First-principles data

compound, system, theory, remark, log10 of the rate constant in s⁻¹ (200 °C), log10 of the rate constant in s⁻¹ (300 °C), log10 of the rate constant in s⁻¹ (400 °C)
O diffusion into the Sc-terminated ScSi(010) surface, "cell axes ordered c < a < b, 1.7 O/nm², inward from its most stable site on the surface to its most stable site up to 2.15 Å deep", rev-vdW-DF2 + harmonic transition-state theory, "not checked against measurements; run without spin, though it may be magnetic", -11.0, -6.9, -4.0
phosphorus in-diffusion at Mo(110), "θ_P = 1.8 atoms/nm², lowest surface minimum → lowest subsurface minimum ≤ 2.15 Å deep", BEEF-vdW + harmonic transition-state theory on rescaled rev-vdW-DF2 geometries and vibrations, not checked against measurements; the saddle leads to a state with a displaced host atom, -55.2, -43.4, -35.0